DFT results

Task: estimate the RPBE ΔSCF on r2SCAN+rVV10 geometries result for a surface Ru atom (bonded to H and 9 Ru, and to C of the adsorbate; 1.1 Å below the adsorbate-free surface's top heavy atom) beside intact adsorbed CoCp2 on 0.25 ML O(hcp)/Ru(0001)-(2×2) (adsorbed at an areal density of 0.99/nm²) (remark: its lab check passed, but had no case like this).
Answer: Ru 3d5/2 binding energy (referenced to the Fermi level, calibrated to one measured line) 279.66 eV and Ru 3d5/2 binding energy shift relative to the substrate peak -0.34 eV